Relaxed structures from a DFT study of the reaction PH2* → PH* + H* (decomposition of an adsorbed fragment; the group's H moves to a surface Ge atom that is two bonds from its site, and its P atom bonds to a surface Ge atom that is two bonds from its site) at the two atoms of one dimer (Ge-PH2 and Ge-H) on otherwise clean Ge(001)-2×1, strained by +1.5% in its plane

They can include metastable forms and reference structures, such as a clean host or a free molecule. Learned potentials proposed many of the starting structures, and made any amorphous part.

A slab (Ge112H35P), relaxed in r2SCAN+rVV10 with the first 64 atoms held:
148
Lattice="16.241 0 0 0 16.241 0 0 0 25" pbc="T T F"
H 2.03 0.848 6
H 6.09 0.848 6
H 10.151 0.848 6
H 14.211 0.848 6
H 2.03 3.212 6
H 6.09 3.212 6
H 10.151 3.212 6
H 14.211 3.212 6
H 2.03 4.908 6
H 6.09 4.908 6
H 10.151 4.908 6
H 14.211 4.908 6
H 2.03 7.272 6
H 6.09 7.272 6
H 10.151 7.272 6
H 14.211 7.272 6
H 2.03 8.969 6
H 6.09 8.969 6
H 10.151 8.969 6
H 14.211 8.969 6
H 2.03 11.333 6
H 6.09 11.333 6
H 10.151 11.333 6
H 14.211 11.333 6
H 2.03 13.029 6
H 6.09 13.029 6
H 10.151 13.029 6
H 14.211 13.029 6
H 2.03 15.393 6
H 6.09 15.393 6
H 10.151 15.393 6
H 14.211 15.393 6
Ge 2.03 2.03 6.987
Ge 6.09 2.03 6.987
Ge 10.151 2.03 6.987
Ge 14.211 2.03 6.987
Ge 2.03 6.09 6.987
Ge 6.09 6.09 6.987
Ge 10.151 6.09 6.987
Ge 14.211 6.09 6.987
Ge 2.03 10.151 6.987
Ge 6.09 10.151 6.987
Ge 10.151 10.151 6.987
Ge 14.211 10.151 6.987
Ge 2.03 14.211 6.987
Ge 6.09 14.211 6.987
Ge 10.151 14.211 6.987
Ge 14.211 14.211 6.987
Ge 0 2.03 8.387
Ge 4.06 2.03 8.387
Ge 8.12 2.03 8.387
Ge 12.181 2.03 8.387
Ge 0 6.09 8.387
Ge 4.06 6.09 8.387
Ge 8.12 6.09 8.387
Ge 12.181 6.09 8.387
Ge 0 10.151 8.387
Ge 4.06 10.151 8.387
Ge 8.12 10.151 8.387
Ge 12.181 10.151 8.387
Ge 0 14.211 8.387
Ge 4.06 14.211 8.387
Ge 8.12 14.211 8.387
Ge 12.181 14.211 8.387
Ge 4.126 0 9.778
Ge 8.11 0 9.785
Ge 12.244 0 9.78
Ge 16.227 0 9.786
Ge 4.078 4.06 9.785
Ge 8.061 4.059 9.78
Ge 12.195 4.056 9.779
Ge 16.181 4.06 9.777
Ge 4.127 8.12 9.78
Ge 8.102 8.121 9.78
Ge 12.23 8.121 9.777
Ge 16.229 8.121 9.785
Ge 4.077 12.181 9.784
Ge 8.061 12.182 9.779
Ge 12.194 12.184 9.779
Ge 16.179 12.182 9.777
Ge 2.068 0.001 11.08
Ge 10.19 -0.001 11.088
Ge 1.996 4.061 11.08
Ge 10.123 4.056 11.079
Ge 2.068 8.121 11.082
Ge 10.173 8.121 11.082
Ge 1.995 12.181 11.079
Ge 10.123 12.179 11.078
Ge 6.12 0 11.277
Ge 14.236 0.001 11.28
Ge 6.067 4.066 11.281
Ge 14.183 4.054 11.269
Ge 6.118 8.121 11.282
Ge 14.228 8.121 11.265
Ge 6.066 12.177 11.279
Ge 14.182 12.188 11.269
Ge 10.116 6.081 12.428
Ge 10.111 10.158 12.434
Ge 2.03 2.031 12.452
Ge 10.146 2.03 12.46
Ge 2.033 6.09 12.453
Ge 2.03 10.153 12.453
Ge 2.03 14.21 12.451
Ge 10.145 14.205 12.455
Ge 6.088 2.032 12.724
Ge 14.209 2.031 12.73
Ge 6.109 6.091 12.738
Ge 14.224 6.089 12.708
Ge 6.105 10.154 12.734
Ge 14.22 10.153 12.708
Ge 6.088 14.21 12.725
Ge 14.209 14.211 12.731
Ge 3.963 1.909 14.041
Ge 0.097 2.155 14.042
Ge 8.209 2.159 14.048
Ge 0.099 5.963 14.044
Ge 8.252 6.003 14.027
Ge 12.072 6.113 13.979
Ge 3.971 6.216 14.039
Ge 3.969 10.029 14.036
Ge 12.07 10.128 13.982
Ge 8.243 10.241 14.032
Ge 0.096 10.277 14.042
Ge 0.098 14.085 14.042
Ge 8.211 14.085 14.044
Ge 3.962 14.335 14.041
Ge 12.08 14.35 14.048
Ge 12.081 1.895 14.052
Ge 0.996 -0.001 14.813
Ge 9.109 0.003 14.817
Ge 11.123 4.014 14.835
Ge 3.068 4.066 14.815
Ge 0.992 8.121 14.812
Ge 3.066 12.18 14.814
Ge 11.125 12.23 14.832
Ge 8.812 8.12 15.193
Ge 11.32 8.12 15.212
Ge 3.397 0.002 15.626
Ge 11.511 0.001 15.636
Ge 0.663 4.058 15.631
Ge 8.735 4.083 15.62
Ge 3.393 8.124 15.621
Ge 0.662 12.181 15.63
Ge 8.738 12.164 15.617
H 11.877 8.121 16.647
H 6.817 8.213 17.165
P 8.186 7.93 17.438
H 8.488 9.288 17.74

A slab (Ge112H35P), relaxed in r2SCAN+rVV10 with the first 64 atoms held:
148
Lattice="16.241 0 0 0 16.241 0 0 0 25" pbc="T T F"
H 2.03 0.848 6
H 6.09 0.848 6
H 10.151 0.848 6
H 14.211 0.848 6
H 2.03 3.212 6
H 6.09 3.212 6
H 10.151 3.212 6
H 14.211 3.212 6
H 2.03 4.908 6
H 6.09 4.908 6
H 10.151 4.908 6
H 14.211 4.908 6
H 2.03 7.272 6
H 6.09 7.272 6
H 10.151 7.272 6
H 14.211 7.272 6
H 2.03 8.969 6
H 6.09 8.969 6
H 10.151 8.969 6
H 14.211 8.969 6
H 2.03 11.333 6
H 6.09 11.333 6
H 10.151 11.333 6
H 14.211 11.333 6
H 2.03 13.029 6
H 6.09 13.029 6
H 10.151 13.029 6
H 14.211 13.029 6
H 2.03 15.393 6
H 6.09 15.393 6
H 10.151 15.393 6
H 14.211 15.393 6
Ge 2.03 2.03 6.987
Ge 6.09 2.03 6.987
Ge 10.151 2.03 6.987
Ge 14.211 2.03 6.987
Ge 2.03 6.09 6.987
Ge 6.09 6.09 6.987
Ge 10.151 6.09 6.987
Ge 14.211 6.09 6.987
Ge 2.03 10.151 6.987
Ge 6.09 10.151 6.987
Ge 10.151 10.151 6.987
Ge 14.211 10.151 6.987
Ge 2.03 14.211 6.987
Ge 6.09 14.211 6.987
Ge 10.151 14.211 6.987
Ge 14.211 14.211 6.987
Ge 0 2.03 8.387
Ge 4.06 2.03 8.387
Ge 8.12 2.03 8.387
Ge 12.181 2.03 8.387
Ge 0 6.09 8.387
Ge 4.06 6.09 8.387
Ge 8.12 6.09 8.387
Ge 12.181 6.09 8.387
Ge 0 10.151 8.387
Ge 4.06 10.151 8.387
Ge 8.12 10.151 8.387
Ge 12.181 10.151 8.387
Ge 0 14.211 8.387
Ge 4.06 14.211 8.387
Ge 8.12 14.211 8.387
Ge 12.181 14.211 8.387
Ge 4.073 0 9.786
Ge 8.057 0 9.78
Ge 12.191 0 9.786
Ge 16.175 0 9.778
Ge 4.121 4.059 9.777
Ge 8.107 4.057 9.779
Ge 12.242 4.058 9.779
Ge 16.224 4.061 9.785
Ge 4.071 8.12 9.784
Ge 8.072 8.121 9.777
Ge 12.201 8.121 9.78
Ge 16.174 8.121 9.781
Ge 4.12 12.182 9.777
Ge 8.107 12.184 9.78
Ge 12.24 12.182 9.78
Ge 16.223 12.181 9.786
Ge 1.992 0 11.08
Ge 10.111 0 11.088
Ge 2.064 4.061 11.081
Ge 10.18 4.059 11.077
Ge 1.992 8.121 11.083
Ge 10.129 8.122 11.081
Ge 2.063 12.181 11.08
Ge 10.179 12.181 11.081
Ge 6.064 0 11.279
Ge 14.181 -0.001 11.278
Ge 6.118 4.052 11.268
Ge 14.235 4.065 11.281
Ge 6.072 8.12 11.263
Ge 14.183 8.12 11.283
Ge 6.117 12.188 11.268
Ge 14.234 12.174 11.282
Ge 10.196 6.082 12.426
Ge 10.188 10.158 12.434
Ge 2.03 2.03 12.451
Ge 10.155 2.034 12.457
Ge 2.03 6.09 12.456
Ge 2.028 10.153 12.454
Ge 2.03 14.211 12.452
Ge 10.153 14.209 12.459
Ge 6.091 2.03 12.731
Ge 14.212 2.03 12.725
Ge 6.079 6.089 12.704
Ge 14.194 6.089 12.736
Ge 6.075 10.153 12.707
Ge 14.192 10.15 12.74
Ge 6.089 14.21 12.729
Ge 14.213 14.209 12.724
Ge 0.097 1.904 14.042
Ge 3.962 2.155 14.042
Ge 12.089 2.156 14.046
Ge 3.966 5.965 14.046
Ge 12.055 6.002 14.034
Ge 8.235 6.112 13.965
Ge 0.09 6.212 14.039
Ge 0.09 10.025 14.04
Ge 8.225 10.127 13.978
Ge 12.051 10.235 14.036
Ge 3.961 10.279 14.045
Ge 3.962 14.086 14.043
Ge 12.09 14.086 14.047
Ge 0.097 14.331 14.041
Ge 8.216 14.349 14.049
Ge 8.219 1.893 14.05
Ge 3.064 0 14.813
Ge 11.19 0 14.817
Ge 9.173 4.013 14.831
Ge 0.993 4.06 14.814
Ge 3.066 8.121 14.812
Ge 0.992 12.176 14.815
Ge 9.171 12.229 14.826
Ge 8.969 8.114 15.224
Ge 11.476 8.117 15.183
Ge 8.786 0 15.636
Ge 3.397 4.058 15.631
Ge 11.562 4.079 15.618
Ge 0.666 8.118 15.621
Ge 3.397 12.183 15.634
Ge 11.557 12.162 15.613
Ge 0.662 16.238 15.626
H 11.901 8.118 16.666
H 6.822 8.174 17.052
P 8.169 7.89 17.407
H 8.438 9.237 17.772

A slab (Ge112H35P), relaxed in r2SCAN+rVV10 with the first 64 atoms held:
148
Lattice="16.241 0 0 0 16.241 0 0 0 25" pbc="T T F"
H 2.03 0.848 6
H 6.09 0.848 6
H 10.151 0.848 6
H 14.211 0.848 6
H 2.03 3.212 6
H 6.09 3.212 6
H 10.151 3.212 6
H 14.211 3.212 6
H 2.03 4.908 6
H 6.09 4.908 6
H 10.151 4.908 6
H 14.211 4.908 6
H 2.03 7.272 6
H 6.09 7.272 6
H 10.151 7.272 6
H 14.211 7.272 6
H 2.03 8.969 6
H 6.09 8.969 6
H 10.151 8.969 6
H 14.211 8.969 6
H 2.03 11.333 6
H 6.09 11.333 6
H 10.151 11.333 6
H 14.211 11.333 6
H 2.03 13.029 6
H 6.09 13.029 6
H 10.151 13.029 6
H 14.211 13.029 6
H 2.03 15.393 6
H 6.09 15.393 6
H 10.151 15.393 6
H 14.211 15.393 6
Ge 2.03 2.03 6.987
Ge 6.09 2.03 6.987
Ge 10.151 2.03 6.987
Ge 14.211 2.03 6.987
Ge 2.03 6.09 6.987
Ge 6.09 6.09 6.987
Ge 10.151 6.09 6.987
Ge 14.211 6.09 6.987
Ge 2.03 10.151 6.987
Ge 6.09 10.151 6.987
Ge 10.151 10.151 6.987
Ge 14.211 10.151 6.987
Ge 2.03 14.211 6.987
Ge 6.09 14.211 6.987
Ge 10.151 14.211 6.987
Ge 14.211 14.211 6.987
Ge 0 2.03 8.387
Ge 4.06 2.03 8.387
Ge 8.12 2.03 8.387
Ge 12.181 2.03 8.387
Ge 0 6.09 8.387
Ge 4.06 6.09 8.387
Ge 8.12 6.09 8.387
Ge 12.181 6.09 8.387
Ge 0 10.151 8.387
Ge 4.06 10.151 8.387
Ge 8.12 10.151 8.387
Ge 12.181 10.151 8.387
Ge 0 14.211 8.387
Ge 4.06 14.211 8.387
Ge 8.12 14.211 8.387
Ge 12.181 14.211 8.387
Ge 4.127 0 9.778
Ge 8.11 0 9.785
Ge 12.244 0 9.779
Ge 16.227 0 9.786
Ge 4.077 4.06 9.785
Ge 8.06 4.059 9.78
Ge 12.194 4.056 9.78
Ge 16.179 4.06 9.777
Ge 4.127 8.12 9.78
Ge 8.101 8.121 9.78
Ge 12.23 8.12 9.777
Ge 16.229 8.121 9.785
Ge 4.076 12.181 9.785
Ge 8.06 12.182 9.779
Ge 12.195 12.184 9.778
Ge 16.179 12.182 9.777
Ge 2.068 0.001 11.079
Ge 10.19 -0.001 11.087
Ge 1.995 4.061 11.079
Ge 10.122 4.057 11.08
Ge 2.068 8.122 11.082
Ge 10.174 8.12 11.081
Ge 1.994 12.181 11.08
Ge 10.123 12.18 11.076
Ge 6.12 0 11.277
Ge 14.236 0 11.28
Ge 6.065 4.066 11.28
Ge 14.182 4.054 11.27
Ge 6.118 8.121 11.282
Ge 14.228 8.121 11.266
Ge 6.065 12.177 11.279
Ge 14.182 12.187 11.27
Ge 10.113 6.082 12.429
Ge 10.111 10.158 12.43
Ge 2.029 2.031 12.452
Ge 10.145 2.03 12.459
Ge 2.031 6.09 12.453
Ge 2.031 10.153 12.455
Ge 2.029 14.212 12.451
Ge 10.144 14.206 12.454
Ge 6.086 2.032 12.723
Ge 14.209 2.031 12.731
Ge 6.106 6.09 12.736
Ge 14.221 6.089 12.711
Ge 6.105 10.154 12.733
Ge 14.22 10.151 12.711
Ge 6.087 14.21 12.725
Ge 14.208 14.21 12.732
Ge 3.962 1.908 14.041
Ge 0.096 2.155 14.043
Ge 8.207 2.158 14.047
Ge 0.098 5.963 14.045
Ge 8.248 6.005 14.027
Ge 12.068 6.114 13.981
Ge 3.97 6.217 14.039
Ge 3.971 10.028 14.04
Ge 12.067 10.126 13.982
Ge 8.244 10.242 14.025
Ge 0.097 10.275 14.046
Ge 0.097 14.085 14.042
Ge 8.211 14.087 14.043
Ge 3.961 14.335 14.041
Ge 12.078 14.35 14.049
Ge 12.081 1.892 14.052
Ge 0.996 -0.001 14.811
Ge 9.108 0.004 14.818
Ge 11.121 4.012 14.833
Ge 3.066 4.065 14.813
Ge 0.996 8.119 14.814
Ge 3.067 12.179 14.815
Ge 11.121 12.23 14.829
Ge 8.805 8.123 15.193
Ge 11.314 8.12 15.216
Ge 3.396 0.001 15.627
Ge 11.511 0 15.638
Ge 0.663 4.057 15.633
Ge 8.733 4.082 15.619
Ge 3.398 8.122 15.624
Ge 0.663 12.182 15.631
Ge 8.735 12.164 15.615
H 11.872 8.121 16.651
H 6.798 8.204 17.155
P 8.175 7.982 17.443
H 8.418 9.362 17.695

A slab (Ge112H35P), relaxed in r2SCAN+rVV10 with the first 64 atoms held:
148
Lattice="16.241 0 0 0 16.241 0 0 0 25" pbc="T T F"
H 2.03 0.848 6
H 6.09 0.848 6
H 10.151 0.848 6
H 14.211 0.848 6
H 2.03 3.212 6
H 6.09 3.212 6
H 10.151 3.212 6
H 14.211 3.212 6
H 2.03 4.908 6
H 6.09 4.908 6
H 10.151 4.908 6
H 14.211 4.908 6
H 2.03 7.272 6
H 6.09 7.272 6
H 10.151 7.272 6
H 14.211 7.272 6
H 2.03 8.969 6
H 6.09 8.969 6
H 10.151 8.969 6
H 14.211 8.969 6
H 2.03 11.333 6
H 6.09 11.333 6
H 10.151 11.333 6
H 14.211 11.333 6
H 2.03 13.029 6
H 6.09 13.029 6
H 10.151 13.029 6
H 14.211 13.029 6
H 2.03 15.393 6
H 6.09 15.393 6
H 10.151 15.393 6
H 14.211 15.393 6
Ge 2.03 2.03 6.987
Ge 6.09 2.03 6.987
Ge 10.151 2.03 6.987
Ge 14.211 2.03 6.987
Ge 2.03 6.09 6.987
Ge 6.09 6.09 6.987
Ge 10.151 6.09 6.987
Ge 14.211 6.09 6.987
Ge 2.03 10.151 6.987
Ge 6.09 10.151 6.987
Ge 10.151 10.151 6.987
Ge 14.211 10.151 6.987
Ge 2.03 14.211 6.987
Ge 6.09 14.211 6.987
Ge 10.151 14.211 6.987
Ge 14.211 14.211 6.987
Ge 0 2.03 8.387
Ge 4.06 2.03 8.387
Ge 8.12 2.03 8.387
Ge 12.181 2.03 8.387
Ge 0 6.09 8.387
Ge 4.06 6.09 8.387
Ge 8.12 6.09 8.387
Ge 12.181 6.09 8.387
Ge 0 10.151 8.387
Ge 4.06 10.151 8.387
Ge 8.12 10.151 8.387
Ge 12.181 10.151 8.387
Ge 0 14.211 8.387
Ge 4.06 14.211 8.387
Ge 8.12 14.211 8.387
Ge 12.181 14.211 8.387
Ge 4.12 -0.002 9.776
Ge 12.238 -0.001 9.783
Ge 16.223 0.001 9.787
Ge 4.076 4.06 9.785
Ge 8.072 4.06 9.78
Ge 12.202 4.058 9.778
Ge 16.18 4.06 9.778
Ge 4.121 8.121 9.777
Ge 8.1 8.122 9.778
Ge 12.227 8.12 9.78
Ge 16.226 8.121 9.786
Ge 4.078 12.18 9.786
Ge 8.06 12.182 9.779
Ge 12.196 12.185 9.778
Ge 16.181 12.182 9.776
Ge 8.108 16.239 9.783
Ge 2.064 0 11.08
Ge 10.18 0.001 11.094
Ge 1.995 4.06 11.082
Ge 10.135 4.061 11.08
Ge 2.066 8.122 11.083
Ge 10.167 8.123 11.083
Ge 1.996 12.18 11.081
Ge 10.123 12.181 11.076
Ge 14.232 0.003 11.283
Ge 6.074 4.064 11.271
Ge 14.187 4.053 11.275
Ge 6.113 8.129 11.273
Ge 14.226 8.118 11.269
Ge 6.068 12.174 11.282
Ge 14.185 12.187 11.268
Ge 6.115 16.232 11.268
Ge 10.175 2.037 12.449
Ge 10.144 6.086 12.425
Ge 10.116 10.161 12.428
Ge 2.029 2.029 12.454
Ge 2.031 6.091 12.455
Ge 2.033 10.152 12.458
Ge 2.03 14.211 12.45
Ge 10.148 14.205 12.459
Ge 6.073 2.025 12.705
Ge 14.2 2.029 12.739
Ge 6.086 6.094 12.717
Ge 14.218 6.089 12.717
Ge 6.108 10.151 12.739
Ge 14.224 10.154 12.707
Ge 6.086 14.208 12.728
Ge 14.214 14.209 12.729
Ge 3.961 1.904 14.045
Ge 12.062 1.937 14.039
Ge 8.212 2.049 13.993
Ge 0.093 2.154 14.04
Ge 0.097 5.964 14.045
Ge 8.241 6.092 13.976
Ge 12.06 6.078 13.973
Ge 3.966 6.218 14.046
Ge 3.973 10.024 14.044
Ge 12.072 10.132 13.978
Ge 8.254 10.24 14.025
Ge 0.097 10.274 14.047
Ge 0.1 14.084 14.043
Ge 3.959 14.333 14.042
Ge 12.087 14.343 14.048
Ge 8.209 14.06 14.053
Ge 0.995 0.001 14.813
Ge 3.067 4.062 14.814
Ge 0.998 8.119 14.816
Ge 3.067 12.175 14.815
Ge 11.125 12.227 14.836
Ge 9.166 16.185 14.821
Ge 11.445 4.033 15.215
Ge 8.931 4.07 15.219
Ge 11.365 8.108 15.206
Ge 8.842 8.154 15.218
Ge 11.552 0.015 15.612
Ge 0.662 4.056 15.629
Ge 3.401 8.123 15.635
Ge 8.736 12.146 15.628
Ge 0.664 12.181 15.633
Ge 3.397 16.238 15.631
H 11.9 8.131 16.65
H 8.384 4.048 16.658
P 8.133 8.173 17.404
H 8.591 6.838 17.618

A slab (Ge112H35P), relaxed in r2SCAN+rVV10 with the first 64 atoms held:
148
Lattice="16.241 0 0 0 16.241 0 0 0 25" pbc="T T F"
H 2.03 0.848 6
H 6.09 0.848 6
H 10.151 0.848 6
H 14.211 0.848 6
H 2.03 3.212 6
H 6.09 3.212 6
H 10.151 3.212 6
H 14.211 3.212 6
H 2.03 4.908 6
H 6.09 4.908 6
H 10.151 4.908 6
H 14.211 4.908 6
H 2.03 7.272 6
H 6.09 7.272 6
H 10.151 7.272 6
H 14.211 7.272 6
H 2.03 8.969 6
H 6.09 8.969 6
H 10.151 8.969 6
H 14.211 8.969 6
H 2.03 11.333 6
H 6.09 11.333 6
H 10.151 11.333 6
H 14.211 11.333 6
H 2.03 13.029 6
H 6.09 13.029 6
H 10.151 13.029 6
H 14.211 13.029 6
H 2.03 15.393 6
H 6.09 15.393 6
H 10.151 15.393 6
H 14.211 15.393 6
Ge 2.03 2.03 6.987
Ge 6.09 2.03 6.987
Ge 10.151 2.03 6.987
Ge 14.211 2.03 6.987
Ge 2.03 6.09 6.987
Ge 6.09 6.09 6.987
Ge 10.151 6.09 6.987
Ge 14.211 6.09 6.987
Ge 2.03 10.151 6.987
Ge 6.09 10.151 6.987
Ge 10.151 10.151 6.987
Ge 14.211 10.151 6.987
Ge 2.03 14.211 6.987
Ge 6.09 14.211 6.987
Ge 10.151 14.211 6.987
Ge 14.211 14.211 6.987
Ge 0 2.03 8.387
Ge 4.06 2.03 8.387
Ge 8.12 2.03 8.387
Ge 12.181 2.03 8.387
Ge 0 6.09 8.387
Ge 4.06 6.09 8.387
Ge 8.12 6.09 8.387
Ge 12.181 6.09 8.387
Ge 0 10.151 8.387
Ge 4.06 10.151 8.387
Ge 8.12 10.151 8.387
Ge 12.181 10.151 8.387
Ge 0 14.211 8.387
Ge 4.06 14.211 8.387
Ge 8.12 14.211 8.387
Ge 12.181 14.211 8.387
Ge 4.125 0 9.778
Ge 8.11 0 9.785
Ge 12.243 0 9.78
Ge 16.227 0 9.786
Ge 4.077 4.06 9.785
Ge 8.061 4.059 9.78
Ge 12.195 4.056 9.779
Ge 16.18 4.06 9.778
Ge 4.126 8.12 9.78
Ge 8.101 8.121 9.78
Ge 12.23 8.12 9.777
Ge 16.229 8.121 9.785
Ge 4.077 12.181 9.784
Ge 8.061 12.182 9.78
Ge 12.195 12.184 9.778
Ge 16.18 12.182 9.778
Ge 2.067 0.001 11.08
Ge 10.189 -0.001 11.089
Ge 1.996 4.061 11.08
Ge 10.123 4.057 11.08
Ge 2.068 8.121 11.083
Ge 10.173 8.12 11.08
Ge 1.995 12.181 11.08
Ge 10.124 12.18 11.077
Ge 6.119 0 11.277
Ge 14.236 0 11.28
Ge 6.066 4.066 11.28
Ge 14.183 4.055 11.271
Ge 6.118 8.121 11.281
Ge 14.228 8.121 11.266
Ge 6.065 12.177 11.278
Ge 14.182 12.187 11.271
Ge 10.116 6.082 12.428
Ge 10.113 10.158 12.43
Ge 2.029 2.031 12.452
Ge 10.146 2.03 12.46
Ge 2.032 6.09 12.454
Ge 2.031 10.152 12.455
Ge 2.03 14.211 12.451
Ge 10.145 14.205 12.455
Ge 6.087 2.031 12.723
Ge 14.209 2.032 12.731
Ge 6.107 6.09 12.736
Ge 14.222 6.09 12.712
Ge 6.105 10.154 12.732
Ge 14.22 10.152 12.711
Ge 6.088 14.21 12.724
Ge 14.209 14.21 12.732
Ge 3.963 1.909 14.04
Ge 0.097 2.153 14.043
Ge 8.208 2.157 14.047
Ge 0.099 5.963 14.046
Ge 8.25 6.004 14.023
Ge 12.068 6.117 13.983
Ge 3.971 6.217 14.04
Ge 3.971 10.029 14.039
Ge 12.067 10.126 13.983
Ge 8.244 10.24 14.023
Ge 0.098 10.275 14.045
Ge 0.098 14.084 14.043
Ge 8.212 14.085 14.044
Ge 3.962 14.336 14.041
Ge 12.079 14.35 14.05
Ge 12.081 1.894 14.052
Ge 9.109 0.002 14.818
Ge 11.121 4.014 14.832
Ge 3.068 4.065 14.814
Ge 0.996 8.119 14.816
Ge 3.067 12.18 14.814
Ge 11.123 12.229 14.829
Ge 0.996 16.239 14.812
Ge 8.802 8.122 15.191
Ge 11.312 8.122 15.219
Ge 3.397 0.002 15.625
Ge 11.512 0.001 15.638
Ge 0.664 4.057 15.631
Ge 8.733 4.083 15.615
Ge 3.399 8.123 15.623
Ge 0.664 12.181 15.63
Ge 8.734 12.16 15.61
H 11.873 8.122 16.653
H 6.744 8.007 17.079
P 8.124 7.968 17.427
H 8.183 9.373 17.644

A slab (Ge112H37P), relaxed in r2SCAN+rVV10 with the first 64 atoms held:
150
Lattice="16.241 0 0 0 16.241 0 0 0 25" pbc="T T F"
H 2.03 0.848 6
H 6.09 0.848 6
H 10.151 0.848 6
H 14.211 0.848 6
H 2.03 3.212 6
H 6.09 3.212 6
H 10.151 3.212 6
H 14.211 3.212 6
H 2.03 4.908 6
H 6.09 4.908 6
H 10.151 4.908 6
H 14.211 4.908 6
H 2.03 7.272 6
H 6.09 7.272 6
H 10.151 7.272 6
H 14.211 7.272 6
H 2.03 8.969 6
H 6.09 8.969 6
H 10.151 8.969 6
H 14.211 8.969 6
H 2.03 11.333 6
H 6.09 11.333 6
H 10.151 11.333 6
H 14.211 11.333 6
H 2.03 13.029 6
H 6.09 13.029 6
H 10.151 13.029 6
H 14.211 13.029 6
H 2.03 15.393 6
H 6.09 15.393 6
H 10.151 15.393 6
H 14.211 15.393 6
Ge 2.03 2.03 6.987
Ge 6.09 2.03 6.987
Ge 10.151 2.03 6.987
Ge 14.211 2.03 6.987
Ge 2.03 6.09 6.987
Ge 6.09 6.09 6.987
Ge 10.151 6.09 6.987
Ge 14.211 6.09 6.987
Ge 2.03 10.151 6.987
Ge 6.09 10.151 6.987
Ge 10.151 10.151 6.987
Ge 14.211 10.151 6.987
Ge 2.03 14.211 6.987
Ge 6.09 14.211 6.987
Ge 10.151 14.211 6.987
Ge 14.211 14.211 6.987
Ge 0 2.03 8.387
Ge 4.06 2.03 8.387
Ge 8.12 2.03 8.387
Ge 12.181 2.03 8.387
Ge 0 6.09 8.387
Ge 4.06 6.09 8.387
Ge 8.12 6.09 8.387
Ge 12.181 6.09 8.387
Ge 0 10.151 8.387
Ge 4.06 10.151 8.387
Ge 8.12 10.151 8.387
Ge 12.181 10.151 8.387
Ge 0 14.211 8.387
Ge 4.06 14.211 8.387
Ge 8.12 14.211 8.387
Ge 12.181 14.211 8.387
Ge 16.208 -0.001 9.794
Ge 4.081 4.065 9.799
Ge 8.073 4.065 9.792
Ge 12.177 4.069 9.8
Ge 16.171 4.06 9.781
Ge 4.108 8.11 9.763
Ge 8.102 8.115 9.766
Ge 12.254 8.102 9.759
Ge 16.229 8.117 9.782
Ge 4.069 12.19 9.774
Ge 8.075 12.185 9.77
Ge 12.227 12.201 9.756
Ge 16.188 12.186 9.773
Ge 4.121 16.236 9.787
Ge 8.101 16.237 9.79
Ge 12.208 16.231 9.807
Ge 10.189 8.074 11.029
Ge 10.159 12.233 11.031
Ge 2.056 0.001 11.081
Ge 1.99 4.057 11.083
Ge 10.108 4.095 11.139
Ge 2.065 8.117 11.082
Ge 1.999 12.182 11.083
Ge 10.14 16.22 11.143
Ge 6.099 8.09 11.236
Ge 6.065 12.203 11.242
Ge 6.087 4.073 11.3
Ge 14.175 4.056 11.285
Ge 14.239 8.109 11.267
Ge 14.202 12.198 11.265
Ge 6.124 16.23 11.292
Ge 14.213 16.239 11.3
Ge 10.287 10.153 12.233
Ge 2.023 2.028 12.46
Ge 10.166 2.034 12.461
Ge 2.021 6.088 12.455
Ge 10.109 6.144 12.514
Ge 2.054 10.149 12.454
Ge 2.022 14.213 12.453
Ge 10.129 14.174 12.533
Ge 6.053 10.146 12.607
Ge 6.08 2.028 12.732
Ge 14.199 6.091 12.733
Ge 14.258 10.154 12.679
Ge 14.184 2.031 12.751
Ge 6.099 6.112 12.77
Ge 6.092 14.191 12.761
Ge 14.185 14.207 12.755
Ge 8.306 10.134 13.571
Ge 12.101 10.158 13.897
Ge 8.225 2.071 14.02
Ge 0.085 2.152 14.047
Ge 0.088 5.961 14.05
Ge 12.048 6.104 14.018
Ge 3.952 6.22 14.047
Ge 3.994 10.025 14.045
Ge 0.115 10.271 14.032
Ge 0.09 14.08 14.046
Ge 3.952 14.336 14.045
Ge 3.955 1.906 14.054
Ge 12.038 1.955 14.056
Ge 12.04 14.27 14.079
Ge 8.218 6.198 14.153
Ge 8.185 14.047 14.187
Ge 3.057 4.064 14.822
Ge 1 8.116 14.814
Ge 3.075 12.176 14.812
Ge 0.986 16.238 14.818
Ge 9.203 16.203 14.884
Ge 11.434 4.049 15.236
Ge 11.432 8.188 15.193
Ge 8.938 8.442 15.211
Ge 8.974 11.805 15.214
Ge 11.459 12.135 15.193
Ge 8.93 4.093 15.279
Ge 11.578 0 15.602
Ge 0.657 4.055 15.635
Ge 3.406 8.124 15.635
Ge 0.672 12.171 15.627
Ge 3.389 16.238 15.638
H 11.94 8.266 16.645
H 8.425 4.009 16.731
H 11.926 4.081 16.695
H 11.937 12.021 16.653
P 8.239 10.136 16.823
H 9.36 10.128 17.701
